First-principles data

| Crystal | Symmetry | System | Theory | Remark | Result |
|---|---|---|---|---|---|
| alpha-tantalum hemicarbide | P-3m1 | - | r2SCAN-L | - | density of states within about 0.4 eV of the Fermi energy 0.252 states/eV per atom |
| Ti$_{4}$AgZn | P4/mmm | - | SCAN+rVV10 | - | density of states within about 0.4 eV of the Fermi energy 0.703 states/eV per atom |
| MnFe$_{14}$Ge | Cmmm | point defect Ge$_{\mathrm{Fe}}$ (q = 0) (site 4 of 6), supercell of 32 atoms | DFT-PBEsol | - | density of states within about 0.4 eV of the Fermi energy 0.975 states/eV per atom; spin polarisation near the Fermi level 19.76 %; total magnetic moment per cell 58.42 μ_B; max. atomic spin moment m$_{s}$ 2.235 μ_B |
| Mg$_{2}$Pt$_{6}$B | Fm-3m | point defect V$_{\mathrm{B}}$ (q = 0), supercell of 36 atoms | DFT-r2SCAN | - | density of states within about 0.4 eV of the Fermi energy 0.596 states/eV per atom |
| Au$_{4}$InSnSb$_{2}$ | I4/mmm | - | DFT-PBEsol | - | density of states within about 0.4 eV of the Fermi energy 0.468 states/eV per atom |
| TaNb$_{5}$Mo$_{6}$ | C2/m | point defect Ti$_{\mathrm{Nb}}$ (site 3 of 3), sublattice concentration 1/10 | DFT-HSE06 | - | density of states within about 0.4 eV of the Fermi energy 0.685 states/eV per atom |
| La$_{4}$BiTe$_{7}$ | P-4m2 | point defect V$_{\mathrm{Te}}$ (q = 0) (site 5 of 5), supercell of 24 atoms | HISS | - | density of states within about 0.4 eV of the Fermi energy 0.240 states/eV per atom |
| TiTaCu$_{2}$Ge$_{4}$ | P4mm | point defect V$_{\mathrm{Ta}}$ (q = 0), supercell of 32 atoms | DFT (LDA) | - | density of states within about 0.4 eV of the Fermi energy 0.382 states/eV per atom |
| Ga6N5Sb | Pm | neutral N vacancy (site 5 of 5), 24-atom cell | DFT-PBEsol | - | density of states within about 0.4 eV of the Fermi energy 0.093 states/eV per atom |
| Ti$_{3}$Se | P1 | - | DFT-HSE06 | - | density of states within about 0.4 eV of the Fermi energy 0.521 states/eV per atom |
| Pd$_{3}$S$_{4}$ | Fd-3m | point defect Cl$_{\mathrm{S}}$, sublattice concentration 1/32 | DFT-PBEsol | - | density of states within about 0.4 eV of the Fermi energy 0.458 states/eV per atom |
| InGa$_{2}$Te$_{4}$ | I-4 | point defect V$_{\mathrm{Ga}}$ (q = 0), supercell of 35 atoms | MS0 | - | density of states within about 0.4 eV of the Fermi energy 0.266 states/eV per atom |
| Mg2Pd8Zn | P4/mmm | Cd substituting for Pd (site 1 of 3), 1 in 32 | DFT-HSE06 | - | density of states within about 0.4 eV of the Fermi energy 0.423 states/eV per atom |
| Pd$_{2}$P | P31m | point defect H$_{\mathrm{i}}$ (q = 0), supercell of 27 atoms | AM05 | - | density of states within about 0.4 eV of the Fermi energy 0.457 states/eV per atom |
| AlIn2N2Sb | Cm | - | DFT (LDA) | - | density of states within about 0.4 eV of the Fermi energy 0.164 states/eV per atom |
| TaSiC$_{2}$ | R3m | - | r2SCAN+SOC | - | density of states within about 0.4 eV of the Fermi energy 0.279 states/eV per atom |
| SrZn$_{3}$ | Pmmn | point defect Mg$_{\mathrm{Zn}}$ (site 1 of 2), Mg doping level: 4.17% | HSE03 | - | density of states within about 0.4 eV of the Fermi energy 0.442 states/eV per atom |
| Co3Sn2Se2 | R-3m | I substituting for Se, 1 in 8 | DFT-PBEsol | - | density of states within about 0.4 eV of the Fermi energy 0.690 states/eV per atom; spin polarisation near the Fermi level 4.43 % |
| TaW$_{2}$MoS$_{8}$ | Cm | - | rVV10 | doubtful: it relaxed to a cell whose proportions differ from the given one's by over 8% | density of states within about 0.4 eV of the Fermi energy 0.270 states/eV per atom |
| Mg$_{2}$RhSi | P6$_{3}$/mmc | point defect V$_{\mathrm{Si}}$ (q = 0), supercell of 32 atoms | r2SCAN+D3(BJ)-ATM | doubtful | density of states within about 0.4 eV of the Fermi energy 0.295 states/eV per atom |
| DyAgCu4 | F-43m | - | PBEsol+U | doubtful | density of states within about 0.4 eV of the Fermi energy 0.998 states/eV per atom; spin polarisation near the Fermi level -52.23 % |
| PtPdNi$_{3}$ | C2/m | point defect Au$_{\mathrm{Pd}}$, sublattice concentration 1/6 | optB86b-vdW | - | density of states within about 0.4 eV of the Fermi energy 1.483 states/eV per atom; spin polarisation near the Fermi level -52.85 %; total magnetic moment per cell 15.84 μ_B; max. atomic spin moment m$_{s}$ 0.763 μ_B |
| TaIr$_{4}$Al$_{5}$ | P4/mmm | point defect Ga$_{\mathrm{Al}}$ (site 2 of 3), sublattice concentration 1/20 | DFT (LDA) | - | density of states within about 0.4 eV of the Fermi energy 0.280 states/eV per atom |
| Y$_{8}$Sb$_{3}$PTe$_{4}$ | R-3m | point defect Pb$_{\mathrm{Sb}}$, sublattice concentration 1/6 | DFT-PBEsol | - | density of states within about 0.4 eV of the Fermi energy 0.376 states/eV per atom |